Simulation summary

compound & space group & system & theory & formation energy [eV/atom] \\
\hline
BiGeS & C2/m, no. 12 & - & rev-vdW-DF2 & -0.18 \\
Ta2AsP & Imm2 & Imm2 order with 17% unlike pairs & PBEsol & -0.80 \\